crystal	symmetry	functional	average imaginary part of the interband relative permittivity (800–2500 nm)
Zr9Mo4Rh	P63/mmc, No. 194	r2SCAN	61
Ba2AgAu3Sb4	P-4m2, No. 115	r2SCAN+rVV10	18
Sc6AgGa5	Cmmm, No. 65	r2SCAN	26
PtAgZn2	Pmmm, No. 47	r2SCAN	21
Sc3Cu4Si4	Immm	r2SCAN	36
MgFeRh4Ga2	P4/mmm, No. 123	r2SCAN	25
WAl	P4/nmm, No. 129	r2SCAN	7.1
ScRhPdGa	I-4m2	r2SCAN	22
NbRu2Cu	P4/mmm, No. 123	r2SCAN	43
Ta2RuPt	C2/m, No. 12	r2SCAN	45
La2Pd6SnB	R-3m	r2SCAN	28
ZrCu2Al2	P4/nmm, No. 129	r2SCAN	27
WRuRhPt	Pmmm	r2SCAN	56
Rh2CoAl	P4/mmm, No. 123	r2SCAN	30
PtCu6Zn	P4/mmm	r2SCAN	54
Sc8GeAs3Se4	R-3m, No. 166	r2SCAN	2.7